Formula; Space group; System; Theory; Remark; Result
MnPt2; Pnma; -; MACE-MPA-0 (machine-learned potential); without LO-TO splitting; highest zone-center phonon 213 cm-1
Sn3As4; P-43m; at 1 GPa; LDA; without LO-TO splitting; highest zone-center phonon 231 cm-1
Zr4GeCdC2; P-6m2; -; PET-MAD-S 1.6 (machine-learned potential); -; "elastic constant C44 38.03 GPa; Poisson's ratio (Hill average) 0.282; longitudinal speed of sound in a polycrystal 5.393 km/s; transverse speed of sound in a polycrystal 2.974 km/s; elastic Debye temperature 380.3 K"
Cs3InF6; I4/mmm; -; SevenNet-l3i5+D3(BJ) (machine-learned potential); -; lowest optical phonon at the zone centre (negative if imaginary) -115.1 cm⁻¹
ordered Cs2AuAs0.5P0.5; Amm2; -2.4% [100] uniaxial strain; GLLB-SC; doubtful; electron effective mass 0.47 m_e
Ru13Sn3; Pm-3m; -; r2SCAN; -; magnetic moment 1.09 μB/atom
RhCo3N; Pm-3m; -; LDA; -; theoretical band gap 0.00 eV
Co3Pt3Cu; Cm; -; HSE06; doubtful: the run may have ended in a false, metastable or unconverged electronic or spin state; "density of states within about 0.2 eV of the Fermi level 0.304 states/eV per atom; spin polarisation near the Fermi level -19.80 %; largest spin moment on one atom 2.281 μB"
GeBi2Se4; I-4m2; -; r2SCAN; -; "density 6.915 g/cm³; mean distance to the nearest neighbour 2.854 Å; lattice constant a 5.820 Å; lattice constant c 11.43 Å; mean distance from the Se site to its first shell of neighbours 2.901 Å"
MgLaPt; C2/m; under 2 GPa pressure; PBEsol; -; density of states within about 0.2 eV of the Fermi level 0.723 states/eV per atom
Sc3Pt2Ga; Immm; (010)-plane biaxial strain: +0.5%; SevenNet-0 (machine-learned potential); -; volume 19.2 Å³/atom
Rb2HgSnSe4; I-42m; -; PBEsol; -; "hole mass (harmonic mean over directions) 0.626 m_e; shear modulus (Hill average) 10.77 GPa; Young's modulus (Hill average) 27.52 GPa; elastic constant C11 36.25 GPa; elastic constant C12 11.21 GPa"
TiCr2S6; C2/m; +1.5% [010] uniaxial strain; rVV10; -; volume 18.4 Å³/atom
Fe2In3; P-3m1; -; r2SCAN; -; "longitudinal speed of sound in a polycrystal 3.808 km/s; transverse speed of sound in a polycrystal 1.901 km/s; elastic Debye temperature 237.0 K"
K2PdHg2Cl8; C2/m; -; r2SCAN+rVV10; -; formation energy -1.30 eV/atom
B2 CoFe; Pm-3m; -; r2SCAN; without LO-TO splitting; highest zone-center phonon 276 cm-1